Calculated properties

trigonal CdI [P-3m1] / DFT-HSE06 / computed E_g: 2.5 eV
hexagonal CsScF₃ [P6₃/mmc] / r2SCAN+rVV10 / computed E_g: 0.0 eV